With DFT (PBE), we obtain for Sc$_{2}$Ag$_{2}$TeSe$_{3}$ (No. 42) a conduction-band effective mass of 1.24 m0.
With DFT (PBE), we obtain for InGaAl2O6 (R3) (+3% uniaxial strain along [11-20]) a conduction-band effective mass of 0.29 m0.
When MoS2 (P63/mmc) is measured, the electron mass is 0.85 m_e (approximate, electron-doped surface layer, density of order 1e13 cm-2, ARPES). With PBE+D3(BJ), we obtain for rhombohedral MoS$_{2}$ a conduction-band effective mass of 0.62 m0.
With r2SCAN meta-GGA, we obtain for NbInAg$_{2}$O$_{5}$ (No. 99) (remark: doubtful: the gap is so narrow that the bands may be inverted) a conduction-band effective mass of 0.28 m0.